First-principles data

reaction Ir(cyclo[CCHCHCHCH])(C2H4)2* → Ir(C2H4)2* + cyclo[CCHCHCHCH]* on Si-terminated IrSi(011) (axes b < a < c) by rev-vdW-DF2 (remark: this method missed its lab check) → transition-state energy relative to the adsorbed reactant 0.97 eV
Ag on S's site in free-standing monolayer 2H-WS2 by r2SCAN+rVV10 (remark: a lower bound, as the guest's own compounds aren't counted; not checked against measurements) → formation energy of the neutral defect under W-rich conditions, with μ_Ag referenced to fcc Ag 2.64 eV, formation energy of the neutral defect under S-rich conditions, with μ_Ag referenced to fcc Ag 3.91 eV
zinc oxide, vacancy-Ga pair (V_Zn–Ga_Zn), charge +1, spin 1, about Cs symmetry, nucleus: Zn with 4 O at 1.94 to 2.00 Å, 2.0 Å from the atom with the most spin, mean of 2 alike, the lower in isotropic coupling's size of 2 such by DFT-HSE06 (remark: the isotropic part lacks core polarization) → isotropic hyperfine coupling constant of ⁶⁷Zn -9.24 MHz, b(⁶⁷Zn) (hyperfine convention A∥ = a + 2b) -0.86 MHz
amorphous ZrO2 network, reaction Zr-O + H2 → Zr-H + H-O of one molecule with one Zr-O bond, breaking one 2.01 Å bond, chosen for its low saddle-point energy, between an attacked Zr with 7 O ligands and a leaving O linking 2 Zr at an angle of 150° by r2SCAN+rVV10 (remark: a learned potential made the glass) → ZPE(pre-reaction complex) − ZPE(free molecule) − ZPE(empty glass) 0.12 eV
the reaction (CH3)3CNH2* → CH3C(CH2)(CH3)NH2* + H* on Ru(0001) precovered with 1.9 (EtCp) per nm², 1.59 nm² cell by harmonic transition-state theory on optB88-vdW//rev-vdW-DF2 (remark: the same calculation in rev-vdW-DF2 missed its lab check on clean surfaces' barriers; any barrier to entering the layer is left out; may be too fast, as any rise to the separated fragments isn't counted) → log10 γ (reaction probability per gas-phase collision with the surface, no blocking by the layer, 300 °C) -0.4
clean Mo(110) surface, bis(ethylcyclopentadienyl)ruthenium adsorbed on a full inhibitor layer of aniline (bound by aniline → C6H6N* + ½ H2; 2.6 per nm²), less one molecule per cell,, surface cell area 1.54 nm² by optB88-vdW//r2SCAN+rVV10 (remark: not checked against measurements) → ΔE_ads for the molecularly adsorbed state (negative = stable) -0.92 eV
amorphous Al2O3 with 7.2×10¹⁴ OH/cm², reaction [C2H3O2]* + Ru(tmm)(CO)3 → [C2H3O2]Ru(tmm)(CO)2* + CO (Ru(tmm)(CO)3 = tricarbonyl(trimethylenemethane)ruthenium) at a full inhibitor layer of acetic acid (bound by AcOH + OH* → C2H3O2* + H2O; 5.4 per nm²), less one molecule per cell,, surface cell area 1.11 nm², p = 10 Pa by transition-state theory on r2SCAN+rVV10 (remark: not checked against measurements; an unconfirmed saddle; one patch of a glass that a learned potential made; the reference layer relaxed to a lower form; the slab has a lower form; with estimated vibrations) → E_a(from adsorbed state, 250 °C) in the Arrhenius rate law 1.84 eV, log10 of the first-order pre-exponential factor for reaction of the adsorbed species in s⁻¹ at 250 °C 12.0, lg(k/s⁻¹) for the reaction starting from the adsorbed state, 250 °C -5.8, log10 of the back-reaction rate constant in s⁻¹ at 250 °C 5.9, log10 of the reaction probability at 250 °C -19.0
gaseous SnF4(NMe3) by PBE0-D3(BJ) → permanent electric dipole moment 7.35 D, orbital energy of the HOMO -9.33 eV, theoretical HOMO/LUMO gap, ΔE_H-L 7.48 eV, zero-point vibrational energy 348.0 kJ mol⁻¹, S⦵(298 K) 443 J/(mol K), harmonic wavenumber of the strongest infrared band 626 cm^-1